DFT results

Ca3IrNi6B2 in C2/m, C substituting for B, 1 in 6 by r²SCAN → substitution energy 0.76 eV